According to DFT-r2SCAN, a Zn atom (neighbours O at 2.04, 2.10, 2.14 and 2.16 Å; H at 1.70 Å; nearest metal Zn at 2.76 Å; 1.7 Å from the defect) at an O vacancy holding one H (charge 0; as H on metal; the missing O was bonded to 2 In and 1 Zn; nearest metals In at 2.0 Å, In at 2.0 Å, Zn at 3.0 Å, Zn at 3.3 Å and In at 3.7 Å) in amorphous InZnO_x (In/Zn = 2/1) (remark: a learned potential made the glass; it may ionize in a larger cell; this form is never the stable one in HSE06) has a net s spin on the atom (in its PAW sphere) of 0.004 electrons, a net p spin on the atom (in its PAW sphere) of 0.006 electrons and a net d spin on the atom (in its PAW sphere) of 0.002 electrons.